DFT results

Mg1 O6 Zn5 [Cm, No. 8] (-0.8% biaxial strain in the (001) plane) was studied in DFT-PBE, where its maximum first-shell bond length around oxygen equals 2.014 Å and its strain along the (001) plane normal equals 0.885 %.
Within DFT-PBEsol, LuSc5Ta2O14 [C2] (+1.2% biaxial strain in the (001) plane) is found to have a maximum first-shell bond length around oxygen of 2.308 Å and a strain along the (001) plane normal of -0.874 %.
Within DFT-PBEsol, M'-YTaO4 [P2/c] (+2% biaxial strain in the (100) plane) is found to have a maximum first-shell bond length around oxygen of 1.995 Å and a strain along the (100) plane normal of -1.353 %.
Sn5O6 [P21/c] (+2.4% uniaxial strain along [001]) was studied in rev-vdW-DF2, where its maximum first-shell bond length around oxygen equals 2.152 Å and its strain averaged over the two transverse directions equals -0.896 %.
Within DFT-PBE, Cd1 Mg3 O8 Zn4 [Pm, No. 6] (at 12 GPa) is found to have a maximum first-shell bond length around oxygen of 2.208 Å and a volume change of -8.143 %.
Within DFT-PBEsol, Ge1 N4 O2 Si2 Ti1 [P1, No. 1] is found to have a maximum first-shell bond length around oxygen of 1.797 Å.
O4 Ru1 Ti1 [Cmmm, No. 65] (-1.5% biaxial strain in the (100) plane) was studied in DFT-PBE, where its maximum first-shell bond length around oxygen equals 2.001 Å and its strain along the (100) plane normal equals 0.507 %.
Mg1 O2 Sn1 [Pm, No. 6] (at 2.5 GPa) was studied in PBE+D3(BJ), where its maximum first-shell bond length around oxygen equals 2.302 Å and its volume change equals -5.550 %.
Within DFT-r2SCAN, alpha-bismuth oxide (-1.5% biaxial strain in the (010) plane) is found to have a maximum first-shell bond length around oxygen of 2.590 Å and a strain along the (010) plane normal of 1.743 %.
Within DFT-PBE, PbSrHfSnO6 [Pmmm] (at 12 GPa) is found to have a maximum first-shell bond length around oxygen of 2.031 Å and a volume change of -6.496 %.
Within DFT (LDA), Ta2O5 (tantalum pentoxide) [Cmmm, No. 65] (+0.8% biaxial strain in the (001) plane) is found to have a maximum first-shell bond length around oxygen of 2.196 Å and a strain along the (001) plane normal of -0.084 %.
Within DFT-PBE, Cd1 O2 Zn1 [Cm, No. 8] (-0.5% uniaxial strain along [010]) is found to have a maximum first-shell bond length around oxygen of 2.225 Å and a strain averaged over the two transverse directions of 0.180 %.
MgZn4O5 [Imm2] was studied in DFT-r2SCAN, where its maximum first-shell bond length around oxygen equals 1.980 Å.
monoclinic cadmium orthotellurate (-1% biaxial strain in the (001) plane) was studied in DFT-PBEsol, where its maximum first-shell bond length around oxygen equals 1.966 Å and its strain along the (001) plane normal equals 1.415 %.
O8 Si1 Sn3 [Cmmm, No. 65] (+3% uniaxial strain along [001]) was studied in DFT-PBE, where its maximum first-shell bond length around oxygen equals 2.091 Å and its strain averaged over the two transverse directions equals -1.013 %.
SrCuO2 [Cmcm] (-1.5% biaxial strain in the (001) plane) was studied in DFT-PBE, where its maximum first-shell bond length around oxygen equals 2.016 Å.
Within DFT-PBEsol, O10 Sb1 Ta3 [Pm, No. 6] (+1.6% uniaxial strain along [100]) is found to have a maximum first-shell bond length around oxygen of 2.036 Å.
Within DFT-PBE, Al1 O6 Sc3 [Cm, No. 8] (+1.6% uniaxial strain along [010]) is found to have a maximum first-shell bond length around oxygen of 2.375 Å and a strain averaged over the two transverse directions of -0.314 %.
Within DFT-r2SCAN, HfWTi2O8 [Cmmm] (-2% uniaxial strain along [100]) is found to have a maximum first-shell bond length around oxygen of 2.096 Å and a strain averaged over the two transverse directions of 0.320 %.
Hf2 O8 Ti1 Zr1 [Pmm2, No. 25] (at 3 GPa) was studied in DFT-PBEsol, where its maximum first-shell bond length around oxygen equals 2.573 Å and its volume change equals -1.637 %.
O5 W1 Zr1 [Pm, No. 6] (-4.5% biaxial strain in the (100) plane) was studied in DFT-PBEsol, where its maximum first-shell bond length around oxygen equals 2.223 Å and its strain along the (100) plane normal equals 2.866 %.
Within DFT-PBEsol, post-perovskite calcium iridate (+0.8% biaxial strain in the (001) plane) is found to have a maximum first-shell bond length around oxygen of 2.042 Å and a strain along the (001) plane normal of -0.474 %.
Ba2 O6 Sc1 Ta1 [Amm2, No. 38] (+1% uniaxial strain along [010]) was studied in DFT-PBE, where its maximum first-shell bond length around oxygen equals 2.232 Å and its strain averaged over the two transverse directions equals -0.187 %.
Within DFT-PBEsol, TiSiO4 (titanium orthosilicate) [P2/c, No. 13] (at 16 GPa) is found to have a maximum first-shell bond length around oxygen of 1.911 Å and a volume change of -6.973 %.
Within PBE+D3(BJ), Cd1 O6 Sn5 [Cm, No. 8] (+1.5% uniaxial strain along [100]) is found to have a maximum first-shell bond length around oxygen of 2.334 Å and a strain averaged over the two transverse directions of -0.216 %.
Within DFT-PBEsol, Mo1 O9 W2 [Cmmm, No. 65] (+1% uniaxial strain along [010]) is found to have a maximum first-shell bond length around oxygen of 1.917 Å and a strain averaged over the two transverse directions of -0.127 %.
Hf1 O8 Zr3 [Pmmm, No. 47] was studied in DFT-PBE, where its maximum first-shell bond length around oxygen equals 2.211 Å.
Mo1 O4 Sn1 [Cmmm, No. 65] was studied in DFT-PBE, where its maximum first-shell bond length around oxygen equals 2.092 Å.
Within DFT-PBEsol, Ge1 O6 Si2 [C222, No. 21] (at 5 GPa) (remark: doubtful) is found to have a maximum first-shell bond length around oxygen of 1.718 Å.
Within DFT (LDA), Ba1 O6 Pb1 Zr2 [Pmm2, No. 25] (-1.5% biaxial strain in the (001) plane) is found to have a maximum first-shell bond length around oxygen of 2.232 Å and a strain along the (001) plane normal of 1.367 %.
Within DFT-PBEsol, Cu2 O10 Se2 Tl1 [C2/m, No. 12] (+1.5% biaxial strain in the (001) plane) is found to have a maximum first-shell bond length around oxygen of 1.878 Å.
Ir1 Mo1 O5 [Amm2, No. 38] (+1.5% biaxial strain in the (001) plane) was studied in DFT-PBE, where its maximum first-shell bond length around oxygen equals 2.062 Å and its strain along the (001) plane normal equals -0.584 %.